First-principles data

- CsCl-type BrRb (110) [No. 221], t_film = 8.6 Å: DFT-PBEsol ionisation energy 5.13 eV
- BiGeSbTe4 [No. 6], 2D slab, 1 layer thick: DFT-PBE (remark: doubtful) ionisation energy 4.95 eV
- In3P2Sb (11-20) [No. 156], t_film = 6.6 Å: DFT (LDA) ionisation energy 5.23 eV
- phenacite-type Ge3N4 (0001), t_film = 6.2 Å: DFT-PBEsol ionisation energy 6.03 eV
- NaLaO2 [R-3m], (11-20) surface, 5.4 Å film: DFT (LDA) ionisation energy 3.61 eV
- N2SnZn (11-20) [No. 160], t_film = 6.8 Å: DFT-PBEsol ionisation energy 5.11 eV
- CaClF (11-20) [No. 194], t_film = 3.9 Å: DFT-r2SCAN ionisation energy 8.39 eV
- pyrite-type IrO2 (110), t_film = 3.4 Å: r²SCAN+D3(BJ)-ATM ionisation energy 5.06 eV
- InS [No. 194], 2D slab, 1 layer thick: r²SCAN+D3(BJ) ionisation energy 6.64 eV
- LiGaO2 [Pna21], (100) surface, 5.4 Å film: DFT (LDA) ionisation energy 6.30 eV
- Y2CoAgSb2 [R3m], (11-20) surface, 4.6 Å film: WC ionisation energy 3.25 eV
- O4TaY (100) [No. 4], t_film = 5.2 Å: RPBE ionisation energy 6.38 eV
- AgCuS (010) [No. 62], t_film = 4.0 Å: DFT-PBEsol ionisation energy 5.39 eV
- N4Si3, (0001) slab, t ≈ 7 Å, outermost N atoms replaced with As: HSE06@PBE ionisation energy 5.86 eV
- vacancy-ordered double perovskite Cl6Cs2Hf (111), t_film = 11.9 Å: DFT-r2SCAN ionisation energy 7.18 eV
- C2GeSi2Sn (11-20) [No. 156], t_film = 5.3 Å: DFT-PBE ionisation energy 4.53 eV
- 2H-GeSi (11-20), 5.9 Å slab, dangling bonds saturated with H: rev-vdW-DF2 ionisation energy 5.26 eV
- CO2 (0001) [No. 152], t_film = 4.6 Å: PBE+D3(BJ) ionisation energy 9.25 eV
- rocksalt PbSe (110), t_film = 8.7 Å: DFT-PBE ionisation energy 4.71 eV
- AsIn3Sb2 (100) [No. 119], t_film = 9.1 Å: DFT-HSE06 ionisation energy 4.97 eV
- MoO3-II [No. 11], 2D slab, 1 layer thick: HSE06@PBE ionisation energy 9.57 eV [lab value: MoO3 (Pnma): ionisation energy 9.5 eV]
- cassiterite (O2Sn), (001) face, t_film = 9.6 Å: SCAN ionisation energy 6.95 eV [lab value: O2Sn (P42/mnm): ionisation energy 7.9 eV (valence band maximum relative to vacuum)]
- C2SiZr (11-20) [No. 186], t_film = 8.4 Å: HSE06@PBE ionisation energy 3.62 eV
- MgV2O6 [C2/m], (010) surface, 3.5 Å film: PBE+U ionisation energy 7.13 eV
- LuNaO2 (001) [No. 141], t_film = 7.5 Å: DFT-HSE06 ionisation energy 5.40 eV
- Ba3Bi2Sr (100) [No. 71], t_film = 5.3 Å: DFT-PBEsol ionisation energy 0.92 eV
- GaIn5Se6 [No. 8], 2D slab, 2L: HSE06@PBE (remark: doubtful) ionisation energy 6.04 eV
- alpha-quartz SiO2 [P3221], (0001) surface, 5.4 Å film: PBEsol+D3 ionisation energy 8.26 eV [lab value: SiO2 (amorphous): ionisation energy 9.4 eV]
- Bi5SbTe9 [No. 8], 2D slab, 1 layer thick: PBE0@PBE ionisation energy 5.85 eV
- chalcopyrite AgGaS2 [I-42d], (110) surface, 6.1 Å film: DFT (LDA) ionisation energy 6.18 eV
- O4SiSn (010) [No. 65], t_film = 12.9 Å: PBE0@PBE ionisation energy 8.98 eV
- As2GaIn (010) [No. 8], t_film = 4.2 Å: DFT (LDA) ionisation energy 5.26 eV